Calculated properties

Task: estimate the HSE06 result for Hg3BiClI2 (Pm).
Answer: atomic volume 39.4 A^3/atom